- Heusler ScCu2Ga in Fm-3m, tungsten substitutional on scandium, 1 out of 8: r2SCAN+D3(BJ) N(E) within ~0.4 eV of EF 0.288 states/eV per atom
- TaMoS3Se in P-3m1: r2SCAN N(E) within ~0.4 eV of EF 0.316 states/eV per atom